- triclinic Ag2BiGaSe4 (P1), ordered, space group Cm: MS-PBEl density of states within about 0.4 eV of the Fermi level 0.204 states/eV per atom
- orthorhombic ordered Si0.75Ge0.25C (Amm2), P = 3 GPa: HSE06+BSE refractive index at 589 nm with excitons 2.717
- tetragonal ordered Sc0.5Ga0.25Al0.25N (I-4), -3% uniaxial deformation along [110]: r2SCAN meta-GGA volume 12.5 Å³ per atom
- InAs4Al2N7 (R3m), on the lattice of InGa4Al2N7: MS1 computed band gap 0.00 eV
- TiCu3 (Pmmn): DFT (PBEsol) lattice constant a 4.254 Å, lattice constant b 5.363 Å, lattice constant c 4.367 Å, density 7.951 g/cm³, mean distance to the nearest neighbour 2.513 Å
- monoclinic TiVPtSe6 (Cm): HSE06+D3(BJ) magnetic moment 0.12 μB per atom
- monoclinic ordered Ba0.5Sr0.5SbO3 (Cm): DFT (PBEsol) median energy of the optical transitions 5.394 eV
- cubic Mn3Ga (Fm-3m), P = 1.5 GPa: HSE06 hybrid DFT computed band gap 0.00 eV; vs measured: Mn3Ga (tetragonal DO22, I4/mmm) at ambient pressure: band gap 0 eV (a metal, no gap)